Simulation summary

With r²SCAN+SOC, we obtain for a neutral Pt antisite on the vanadium site in orthorhombic VRuCoPt in Pmmm, no. 47 (supercell of 32 atoms) a DOS near EF (about ±0.4 eV) of 0.867 states/eV per atom.
With PBEsol, we obtain for Pt4Au5 in I4/mmm (remark: without LO-TO splitting) a highest optical phonon frequency at Γ of 155 1/cm.